DFT results

formula	method	remark	log₁₀ of the desorption rate coefficient in s⁻¹ at 200 °C	log₁₀ of the desorption rate coefficient in s⁻¹ at 300 °C	log₁₀ of the desorption rate coefficient in s⁻¹ at 400 °C
CH3NH2 adsorbed on Ru(10-15)	detailed balance with unit sticking on optB88-vdW//rev-vdW-DF2	the same calculation in rev-vdW-DF2 missed its lab check on binding energies	0.6	3.2	5.1
SiH3Cl adsorbate on a Mo/Si-terminated (110) slab of tetragonal MoSi2	detailed balance with unit sticking on RPBE//rev-vdW-DF2	the same calculation in rev-vdW-DF2 missed its lab check on binding energies	9.3	10.5	11.3